crystal, theory, remark, phonon-limited resistivity at 295 K [μΩ cm], "electron mean free path at 295 K, as ρλ over the phonon-limited resistivity [nm]"
CsCl-type RuTi, PBEsol + Boltzmann transport with electron-phonon scattering, the same calculation in r2SCAN missed its lab check, 5.04, 28.9